Calculated properties

## C₅H₅N₂NaO₄ (space group P1̄)
r²SCAN+rVV10 results
computed E_g (direct): 2.41 eV

## Ca3Mg7Cu4 (space group C2/m)
r²SCAN results
imaginary part of the dielectric constant due to interband transitions at 3 eV: 4.3
imaginary part of the dielectric constant due to interband transitions at 5 eV: 2.5

## C₁₄H₁₆S₄ (space group P1̄)
r²SCAN+rVV10 results
electron effective mass m*: 4.20 m_0

## MnSb₄O₁₂ (space group P1)
r²SCAN+U shifted to the HSE06 gap results
n(589 nm) at 29° from the b axis: 2.15
refractive index n for 589 nm light polarised at 13° to the c axis: 2.18
refractive index n at 32° from [100] (λ = 589 nm): 2.19

## Sc₂MgGaN (space group P4/mmm)
r²SCAN results
incompressibility: 109 GPa

## Ca₄Pt₃Ge (space group Pmm2)
r²SCAN results
Pt 5d PDOS per atom integrated over occupied states: 9.4
normalized first moment of the occupied Pt 5d projected density of states about E_F: -2.90 eV
Ge 4s PDOS per atom integrated over occupied states: 1.7
normalized first moment of the occupied Ge 4s projected density of states about E_F: -8.65 eV
Ge 4p PDOS per atom integrated over occupied states: 3.6
normalized first moment of the occupied Ge 4p projected density of states about E_F: -2.55 eV

## Sr6YFe(BO3)6 (space group R-3)
r²SCAN+U results
shear modulus G: 48.0 GPa
tensile modulus: 122 GPa
Poisson's ratio: 0.27
crystal density: 4.31 g/cm3
K: 86.1 GPa
universal elastic anisotropy index: 0.24

## BaIr2Zn2 (space group I4/mmm)
r²SCAN results
lightness in the CIE L*a*b* color space: 80
CIELAB red-green coordinate a*: 1
b*: 4
C*_ab: 4